First-principles data

Calculations on the reaction O-AlMe(OH)* + H2O → O-Al(OH)2* + CH4 (co-reactant's ligand exchange; following O-H* + AlMe3 → O-AlMe2* + CH4 and then O-AlMe2* + H2O → O-AlMe(OH)* + CH4; the grafted Al is bonded to one O and one OH of the surface) on α-cristobalite SiO2(101) slab with 4.9 single Si–OH groups per square nanometer of surface (1.63 nm² cell) with transition-state theory on HSE06-D3(BJ)//r2SCAN+rVV10 with a ωB97M-V cluster correction (remark: r2SCAN+rVV10 missed its lab check on barriers) yield a log10 of the rate of crossing the barrier in s⁻¹ (from the gas at 1 Torr, per free site, 200 °C) of -2.9, a log10 of the rate of crossing the barrier in s⁻¹ (from the gas at 1 Torr, per free site, 300 °C) of -2.2, a log10 of the rate of crossing the barrier in s⁻¹ (from the gas at 1 Torr, per free site, 400 °C) of -1.6, a log10 of the rate constant of crossing the barrier in s⁻¹ (from the adsorbed state, 100 °C) of -6.0, a log10 of the rate constant of crossing the barrier in s⁻¹ (from the adsorbed state, 200 °C) of -2.1 and a log10 of the rate constant of crossing the barrier in s⁻¹ (from the adsorbed state, 300 °C) of 0.5. Calculations on the reaction SiH4(g) + Cl* → SiH3* + HCl(g) (exchange with a surface group; the two bonds swap partners) at a surface Ge atom on Cl-passivated Ge(110) (1.36 nm² cell) with transition-state theory on rev-vdW-DF2//r2SCAN+rVV10 (remark: not checked against measurements; includes the strain of a crowded layer) yield a log10 of the rate of crossing the barrier in s⁻¹ (from the gas at 1 Torr, per free site, 300 °C) of -16.1, a log10 of the rate of crossing the barrier in s⁻¹ (from the gas at 1 Torr, per free site, 400 °C) of -13.3, a log10 of the rate of crossing the barrier in s⁻¹ (from the gas at 1 Torr, per free site, 500 °C) of -11.2, a log10 of the rate constant of crossing the barrier in s⁻¹ (from the adsorbed state, 300 °C) of -10.0, a log10 of the rate constant of crossing the barrier in s⁻¹ (from the adsorbed state, 400 °C) of -7.0 and a log10 of the rate constant of crossing the barrier in s⁻¹ (from the adsorbed state, 500 °C) of -4.7. Calculations on the etch step Cl2(g) → Cl (held as an anion, near the surface but with no covalent bond to it) + Cl (on the site's neighbour Si and the site's own Si), with the surface's Si-Si (the named bond) parted (the first reaction of Cl2 near the Si-Si back bond of (*Ge)(*Si)SiCl2; once the site has reacted with 1 Cl2; Ge in place of one of the site's Si neighbours) on silicon (100) surface in the 2×1 reconstruction with one chlorine atom at each end of every dimer (1.18 nm² cell) with transition-state theory on HSE06-D3(BJ)//r2SCAN+rVV10 with a ωB97M-V cluster correction (remark: r2SCAN+rVV10 missed its lab check on barriers; another bond may react more easily; includes the strain of a crowded layer) yield a log10 of the rate of crossing the barrier in s⁻¹ (from the gas at 1 Torr, per free site, 25 °C) of -14.1, a log10 of the rate of crossing the barrier in s⁻¹ (from the gas at 1 Torr, per free site, 250 °C) of -6.9, a log10 of the rate of crossing the barrier in s⁻¹ (from the gas at 1 Torr, per free site, 600 °C) of -3.0, a log10 of the rate constant of crossing the barrier in s⁻¹ (from the adsorbed state, 25 °C) of -7.3 and a log10 of the rate constant of crossing the barrier in s⁻¹ (from the adsorbed state, 250 °C) of 1.0.